formula, case, theory, remark, result
amorphous SiO2 with 4.1×10¹⁴ OH/cm², "reaction O-H* + benzaldehyde → O-(benzaldehyde·H)*, 1.45 nm² cell, gas at 10 Pa", transition-state theory on rev-vdW-DF2//r²SCAN+rVV10, this method missed its lab check on sticking probabilities; one patch of a glass that a learned potential made; the slab has a lower form, "activation energy of the reaction from the adsorbed state, from the local Arrhenius slope at 250 °C 1.37 eV; log10(k/s⁻¹) from the adsorbed state at 250 °C -0.3; log10 of the reverse rate constant in s⁻¹ at 250 °C 5.4; log10 of the forward rate per site in s⁻¹ at 250 °C, ignoring the reverse reaction -3.4"
"amorphous Si3N4, surface groups: 4.3 NH2/nm² + 4.3 NH/nm²", "reaction N-H* + Hf(OiPr)4 → N-Hf(OiPr)3* + iPrOH (Hf(OiPr)4 = tetraisopropoxohafnium) at a full inhibitor layer of acetylacetone (enol) (bound by Hacac + NH2* → C5H7O2* + NH3; 3.4 per nm²), 1.16 nm² cell, gas at 10 Pa", transition-state theory on optB88-vdW//r²SCAN+rVV10, "not checked against measurements; crowded by its periodic images; from a constrained structure, not a true saddle; its edge-sharing tetrahedra may be unusually reactive; one patch of a glass that a learned potential made; the slab has a lower form; with estimated vibrations", "activation energy of the reaction from the adsorbed state, from the local Arrhenius slope at 250 °C 5.63 eV; log10(k/s⁻¹) from the adsorbed state at 250 °C -41.1"
bare Cu(111) slab, "reaction [C2H3O2]* + Ru(dmbd)(CO)3 → [C2H3O2]Ru(dmbd)(CO)2* + CO (Ru(dmbd)(CO)3 = tricarbonyl(2,3-dimethylbutadiene)ruthenium) at a full inhibitor layer of acetic acid (bound by AcOH → C2H3O2* + ½ H2; 6.7 per nm²), 1.48 nm² cell, gas at 10 Pa", transition-state theory on optB88-vdW//r²SCAN+rVV10, not checked against measurements; an unconfirmed saddle; with estimated vibrations, "activation energy of the reaction from the adsorbed state, from the local Arrhenius slope at 250 °C 1.85 eV; log10(k/s⁻¹) from the adsorbed state at 250 °C -6.8; log10 of the reverse rate constant in s⁻¹ at 250 °C 8.8; log10 of the reaction probability at 250 °C -20.9"
bare W(110) slab, "reaction Hf(OtBu)4 → C16H35HfO4* + H* (by C-H scission; Hf(OtBu)4 = tetrakis(tert-butoxo)hafnium) at a full inhibitor layer of butanal (bound by butanal → C4H7O* + ½ H2; 4.0 per nm²), 1.48 nm² cell, gas at 10 Pa", transition-state theory on rev-vdW-DF2//r²SCAN+rVV10, not checked against measurements; with estimated vibrations, "activation energy of the reaction from the adsorbed state, from the local Arrhenius slope at 250 °C 2.39 eV; log10(k/s⁻¹) from the adsorbed state at 250 °C -13.3; log10 of the reverse rate constant in s⁻¹ at 250 °C 7.3; log10 of the reaction probability at 250 °C -29.4"
amorphous HfO2 with 6.7×10¹⁴ OH/cm², "reaction [C4H9S]* + HfCp2Cl2 → Cl* + [C4H9S]Hf(C5H5)2Cl (HfCp2Cl2 = dichlorobis(cyclopentadienyl)hafnium) at a full inhibitor layer of butanethiol (bound by BuSH + OH* → C4H9S* + H2O; 3.3 per nm²), 1.19 nm² cell, gas at 10 Pa", transition-state theory on rev-vdW-DF2//r²SCAN+rVV10, not checked against measurements; an unconfirmed saddle; one patch of a glass that a learned potential made; with estimated vibrations, "activation energy of the reaction from the adsorbed state, from the local Arrhenius slope at 250 °C 1.04 eV; log10(k/s⁻¹) from the adsorbed state at 250 °C 1.4; log10 of the reverse rate constant in s⁻¹ at 250 °C 9.2; log10 of the reaction probability at 250 °C -10.3"
amorphous Al2O3 with 7.2 OH per nm², "reaction [C6H6N]* + Mo(cht)(CO)3 → [C6H6N]Mo(cht)(CO)2* + CO (Mo(cht)(CO)3 = tricarbonyl(cycloheptatriene)molybdenum) at a full inhibitor layer of aniline (bound by aniline + OH* → C6H6N* + H2O; 4.5 per nm²), less one molecule per cell,, 1.11 nm² cell, gas at 10 Pa", transition-state theory on r²SCAN+rVV10, "not checked against measurements; a spectator ligand has slipped on or left its metal; from a constrained structure, not a true saddle; one patch of a glass that a learned potential made; the slab has a lower form; with estimated vibrations", "activation energy of the reaction from the adsorbed state, from the local Arrhenius slope at 250 °C 2.24 eV; log10(A / s⁻¹) for the reaction from the adsorbed state at 250 °C 11.8; log10(k/s⁻¹) from the adsorbed state at 250 °C -9.7; log10 of the reaction probability at 250 °C -21.8"
bare Ru(0001) slab, "reaction RuCpEt(CO)2 → C9H9O2Ru* + H* (by C-H scission; RuCpEt(CO)2 = dicarbonyl(cyclopentadienyl)(ethyl)ruthenium) at a full inhibitor layer of acetylacetone (enol) (bound by Hacac → C5H7O2* + ½ H2; 2.5 per nm²), 1.57 nm² cell, gas at 10 Pa", transition-state theory on rev-vdW-DF2//r²SCAN+rVV10, "not checked against measurements; the inhibitors move aside, over an unknown barrier; with estimated vibrations", "activation energy of the reaction from the adsorbed state, from the local Arrhenius slope at 250 °C 1.13 eV; log10(k/s⁻¹) from the adsorbed state at 250 °C 0.1; log10 of the reverse rate constant in s⁻¹ at 250 °C 7.2; log10 of the reaction probability at 250 °C -12.3"
"Si(100)-(2×1), with one H on each dimer atom", "reaction Si-H* + HfCp2Me2 → Si-Hf(C5H5)2Me* + CH4 (HfCp2Me2 = bis(cyclopentadienyl)dimethylhafnium), 1.18 nm² cell, gas at 10 Pa", transition-state theory on HSE06-D3(BJ)//r²SCAN+rVV10, r2SCAN+rVV10 missed its lab check on sticking probabilities, "activation energy of the reaction from the adsorbed state, from the local Arrhenius slope at 250 °C 0.89 eV; log10(k/s⁻¹) from the adsorbed state at 250 °C 2.7; log10 of the reverse rate constant in s⁻¹ at 250 °C -6.9; log10 of the reaction probability at 250 °C -9.1"
clean (100) surface of TiN, "reaction TiI4 → TiI3* + I*, 1.16 nm² cell, gas at 10 Pa", transition-state theory on rev-vdW-DF2//r²SCAN+rVV10, this method missed its lab check on sticking probabilities, "activation energy of the reaction from the adsorbed state, from the local Arrhenius slope at 250 °C 0.74 eV; log10(k/s⁻¹) from the adsorbed state at 250 °C 5.9; log10 of the reverse rate constant in s⁻¹ at 250 °C 11.9; log10 of the forward rate per site in s⁻¹ at 250 °C, ignoring the reverse reaction 4.0"